First-principles data

compound  space group  theory  result
RbYMnWO6  P21  r²SCAN+U  W 5d electron count per atom (filled states) 3.0; band center ε_5d − E_VBM of occupied W states -5.37 eV; O 2p electron count per atom (filled states) 5.0; band center ε_2p − E_VBM of occupied O states -3.54 eV
Mo2P4O15  #4  HSE06  computed Eg^dir 3.30 eV